Calculated properties

Compound  Symmetry  Theory  Result
ordered Mg₀.₆Hg₀.₄O  C2/m  PBEsol  E_f -1.65 eV atom⁻¹
FePtMnNi₅  P4/mmm  HSE06  N(E) within ~0.2 eV of EF 0.395 states/eV per atom; spin polarization around the Fermi energy -42.56 %; largest on-site spin moment 4.122 μ_B